## cubic Ba1 Ru4 Sb12(301) slab (space group Im-3)
DFT (r2SCAN) results
surface energy γ: 1.1 J/m²

## monoclinic C4 F1 Th5(31-2) slab (space group C2/m)
DFT (r2SCAN) results
workfunction: 2.2 eV

## Y2MgGe2 (space group P4/mbm), (301) surface
DFT (PBEsol) results
surface energy γ: 1.4 J/m²

## tetragonal Cu1 Ga1 Hg2 Se4 (space group I-4), elements: metals
r²SCAN+rVV10 results
lowest antisite pair formation energy: 0.20 eV

## KReO4 (space group I41/a)
r²SCAN+rVV10 results
E_form: -2.1 eV/atom
expt.: formation enthalpy = -1098 kJ/mol (tetragonal)

## CaSiP2 (space group P41212)
HSEsol results
volume per atom: 21 Å^3/atom

## LaTaSi (space group P4/nmm)
DFT (r2SCAN) results
volume per atom: 23 Å^3/atom

## trigonal Ba6 O18 Pt1 Ti5 (space group P3m1)
DFT (r2SCAN) results
E_form: -3.1 eV/atom